Simulation summary

tetragonal ReGa3 in #136, (100) facet, 9.7-Å-thick slab
functional: r2SCAN meta-GGA
DOS near EF (about ±0.2 eV): 0.455 states/eV per atom

tetragonal GaSi2P in #122
functional: DFT (PBEsol)
VRH shear modulus G: 55.47 GPa
VRH-averaged elastic modulus E: 136.2 GPa
single-crystal elastic constant C11: 138.8 GPa
single-crystal elastic constant C12: 57.50 GPa
single-crystal elastic constant C13: 56.14 GPa
single-crystal elastic constant C33: 134.5 GPa

monoclinic WMo2Se6 in #8
functional: r2SCAN+D3(BJ)
theoretical bandgap: 1.03 eV

rhombohedral Li4ZnN2 in #166, (11-20) facet, 9.0-Å-thick slab
functional: HSE06 hybrid DFT
theoretical bandgap: 2.26 eV

rhombohedral Sc2N in #166, (11-20) facet, 9.6-Å-thick slab
functional: SevenNet-0 (machine-learned potential)
surface energy: 1.49 J/m^2

triclinic In2Ga2Al2P3Sb2As in #1
functional: HSE06 hybrid DFT
theoretical bandgap: 0.52 eV

rhombohedral RbLi2SbBr6 in #148, (10-10) facet, 7.9-Å-thick slab
functional: HISS+SOC
theoretical smallest valence-to-conduction band gap at the same k-point: 2.771 eV

tetragonal Rb2PdH4 in #139, (100) facet, 9.0-Å-thick slab
functional: GW (G0W0 from r2SCAN)
theoretical bandgap: 5.07 eV

monoclinic HgTeSe2 in #12
functional: rVV10
theoretical bandgap: 0.19 eV

trigonal ZrAuGa in #156, point defect Au_Zr⁰, 54-atom supercell
functional: r2SCAN+SOC
DOS near EF (about ±0.4 eV): 0.331 states/eV per atom

monoclinic Y2Sc3In3N8 in #12, point defect Pb_Y, 1 out of 4
functional: r2SCAN+rVV10
theoretical largest energy gap near the Fermi level: 1.391 eV
theoretical HOMO-LUMO gap: 0.000 eV

monoclinic Pd6Au5Ag in #10
functional: DFT (PBEsol)
DOS near EF (about ±0.4 eV): 0.837 states/eV per atom
VRH shear modulus G: 50.00 GPa
VRH-averaged elastic modulus E: 137.6 GPa
Poisson's ratio νH in the Hill approximation: 0.376
polycrystalline longitudinal sound velocity: 4.057 km/s
speed of sound (shear waves, polycrystal): 1.808 km/s

hexagonal niobium diselenide (NbSe2) in #194, point defect Re_Nb (site 1 of 2), 1 out of 12
functional: optPBE-vdW
remark: doubtful: a reported test of magnetic order or of stability may not show what is said of it
DOS near EF (about ±0.4 eV): 0.591 states/eV per atom

orthorhombic V3SiC in #62, (001) facet, 16.7-Å-thick slab
functional: rev-vdW-DF2
workfunction: 4.45 eV

tetragonal Hf2PdCu2 in #127
functional: DFT (PBEsol)
volume per atom: 15.9 Å³/atom

orthorhombic AuAg4In in #65, (100) facet, 8.2-Å-thick slab
functional: HSE06 hybrid DFT
workfunction: 4.29 eV

monoclinic Sr3MgHf2Zr2Sb8 in #12
functional: DFT (PBEsol)
remark: doubtful
DOS near EF (about ±0.4 eV): 0.300 states/eV per atom

TiTaIr2 in P4/mmm, (110) surface, 10.2 Å film
functional: r2SCAN-L
DOS near EF (about ±0.2 eV): 0.725 states/eV per atom

tetragonal Ti2MnIr2NiAl2 in #115, point defect Mn_Ir⁰ (site 2 of 2), 32-atom supercell
functional: DFT (PBEsol)
average outward displacement of the defect's nearest neighbors: -0.050 angstrom
maximum host-atom displacement: 0.067 angstrom

monoclinic InGa5N6 in #5, (100) facet, 4.9-Å-thick slab
functional: HSE06 hybrid DFT
CBM depth below vacuum: 4.06 eV

hexagonal Ta2WVS8 in #187, point defect P_S (site 4 of 4), 1 out of 24
functional: r2SCAN-L
remark: doubtful
spin polarization near the Fermi level: -12.81 %
total magnetic moment per cell: 5.653 μB

monoclinic CoNiCu4 in #8, (010) facet, 6.1-Å-thick slab
functional: DFT (PBEsol)
magnetization M: 0.35 μB/atom

tetragonal MgRh4Zn2In in #123, point defect In_Zn⁰ (site 2 of 2), 32-atom supercell
functional: r2SCAN meta-GGA
DOS near EF (about ±0.4 eV): 0.434 states/eV per atom

monoclinic ZnBi2F8 in #12
functional: WC
remark: doubtful: it includes the strain energy of another functional's geometry
formation energy per atom: -2.36 eV/atom